{"formula": "monoclinic Co₄Cu₅Ni", "sg": "P2/m", "case": "+1.6% uniaxial strain along [100]", "xc": "DFT (r2SCAN)", "near-Fermi-level density of states (DOS, window half-width ≈ 0.2 eV) [states/eV per atom]": 0.655, "near-EF spin polarization [%]": -55.04, "maximum site-projected spin moment [μB]": 1.935, "E_strained − E_unstrained [meV per atom]": 1.731, "uniaxial stress (tension positive) [GPa]": 3.233}
{"formula": "rhombohedral Ag₆Si", "sg": "R-3m", "xc": "r2SCAN+rVV10", "near-Fermi-level density of states (DOS, window half-width ≈ 0.2 eV) [states/eV per atom]": 0.251}